crystal  symmetry  theory  bulk modulus [GPa]
Co16Ru47Cu  Cm  r²SCAN  285
monoclinic cobalt rhodium indium arsenide Co23Rh24InAs24  Pm, No. 6  r²SCAN  192
cubic magnesium cadmium sulfide Mg3CdS4  Pm-3m, No. 221  r2SCAN+rVV10  83
monoclinic CrSrTeO6  C2, No. 5  r2SCAN+U  105